Calculated properties

At the optPBE-vdW level, the Y-Pd-Ag compound Y2PdAg in #123 (biaxial ε∥ = +2%, (110) plane) shows a density of states within about 0.2 eV of the Fermi level of 0.797 states/eV per atom and a mean in-plane stress, positive in tension of 2.050 GPa.

According to GW (G0W0@PBE), L12 TiAl3 (+1% axial strain along [110] at fixed cross-section) has a density of states within about 0.2 eV of the Fermi level of 0.624 states/eV per atom and a mean Fermi velocity of 5.224 10⁵ m/s.

At the rSCAN level, the Ca-Al-Ag compound CaAlAg4 in #216 shows a density of states within about 0.2 eV of the Fermi level of 0.421 states/eV per atom.

At the WC level, the tantalum indium sulfide TaInS2 in #187 (+2.4% axial strain along [0001] at fixed cross-section) shows a density of states within about 0.2 eV of the Fermi level of 0.357 states/eV per atom, a mean Fermi velocity of 5.177 10⁵ m/s and a uniaxial stress, positive in tension of 2.739 GPa.